Computed values

Task: estimate the r2SCAN+rVV10 result for an O atom (in CHO2; bonded to C, and to Si of the surface) of reacted HCOOH (split into CHO2 (on Si) and H (on O)) on dehydrated a-SiO2 (strained, exposed Si sites, 1.4 free OH nm⁻²) (coverage 0.69 per nm²) (remark: one small patch, and a learned potential made the glass; the surface is metastable, as it has a lower form; other products may be lower).
Answer: O–C bond length 1.34 Å, distance from adsorbate O to the bonded surface Si atom 1.68 Å and height h above the top non-H atom of the adsorbate-free slab -0.1 Å